{"compound": "gallium arsenide", "space_group": "F-43m", "system": "ordered alloy formed by replacing 1 out of every 8 Ga atoms with Zn, Ga7ZnAs8 (F-43m), uncharged cell, stretched in the [111] direction with all other strains free to relax", "method": "DFT-r2SCAN", "length of the most stretched Ga–As bond at 0% tensile strain [angstrom]": 2.467, "length of the most stretched Ga–As bond at 1% tensile strain [angstrom]": 2.479, "length of the most stretched Ga–As bond at 2.5% tensile strain [angstrom]": 2.498, "length of the most stretched Ga–As bond at 5% tensile strain [angstrom]": 2.537, "length of the most stretched Ga–As bond at 7.5% tensile strain [angstrom]": 2.581, "length of the most stretched Ga–As bond at 10% tensile strain [angstrom]": 2.640}